DFT results

Q: What does DFT (r2SCAN) give for Tm4(Te4O10)(SO4)4 [P-1, #2] (remark: 4f levels left out)?
A: The hydrostatic pressure coefficient of the energy gap is -108 meV/GPa, the theoretical derivative of the band gap with respect to ln V is 2.68 eV, the theoretical volume deformation potential of the minimum direct band gap is 2.65 eV and the bulk modulus is 24.9 GPa.

Task: estimate the r2SCAN+rVV10 result for the lead tin telluride PbSn3Te4 [Cmmm, #65].
Answer: hydrostatic pressure coefficient of the energy gap -69.7 meV/GPa, theoretical derivative of the band gap with respect to ln V 3.21 eV, theoretical volume deformation potential of the minimum direct band gap 3.19 eV and bulk modulus 46.0 GPa

Q: What does r2SCAN+rVV10 give for β-TeI?
A: The hydrostatic pressure coefficient of the energy gap is -62.3 meV/GPa, the theoretical derivative of the band gap with respect to ln V is 0.90 eV, the theoretical volume deformation potential of the minimum direct band gap is -0.41 eV and the bulk modulus is 14.4 GPa.

Task: estimate the DFT (r2SCAN) result for SrYSi4N7 [P63mc, #186].
Answer: hydrostatic pressure coefficient of the energy gap 37.4 meV/GPa, theoretical derivative of the band gap with respect to ln V -6.90 eV, theoretical volume deformation potential of the minimum direct band gap -6.67 eV and bulk modulus 185 GPa